Computed values

According to GGA-PBE, nitrogen substituting for oxygen (site 1 of 3) in GeSi$_2$O$_6$ (No. 5) (2.78% N substitution) has a theoretical largest spacing between adjacent energy levels near the Fermi level of 2.822 eV and a theoretical energy gap between occupied and unoccupied states of 1.090 eV.
At the GGA-PBEsol level, AuAg(10$\bar{1}$0) surface (No. 166) (film 6.8 angstroms in thickness) (remark: doubtful: it includes the strain energy of another functional's geometry) shows a surface energy γ of 1.14 J m-2.
According to GGA-PBE, a (001) film of ScAg2 (about 14 Å thick, with Zn for the outermost Ag) has a theoretical bandgap of 0.00 eV.
At the RPBE level, corundum-type diindium trioxide(10$\bar{1}$1) surface (film 9.2 angstroms in thickness) shows a theoretical bandgap of 0.74 eV. When bulk In2O3 (corundum type, R-3c) is measured, the band gap is 3.0 eV (approximate).
According to HSE06@PBE, the (010) surface of AlBN2 (Cm) (6.8 Å film) has a theoretical minimum direct band gap of 3.096 eV.
According to LDA, chlorine substituting for oxygen (site 3 of 10) in YScSiO$_5$ (No. 5) (1/20 substitution) (remark: doubtful: it includes the strain energy of another functional's geometry) has a substitutional energy of 5.89 eV.
At the LDA level, tantalum substituting for hafnium (site 1 of 2) in Hf$_2$MoSiC$_4$ (No. 156) (1/8 substitution) shows an electronic density of states near the Fermi level (within about 0.4 eV) of 0.536 states/eV per atom.
According to PET-OMat-S (machine-learned potential), WMoNi$_4$ (No. 12) has an E$_{form}$ of -0.09 eV atom⁻¹.